{"formula": "Al2TeO6", "sg": "P4_2/mnm", "xc": "DFT (r2SCAN)", "cell volume per atom [Å3/atom]": 9.6}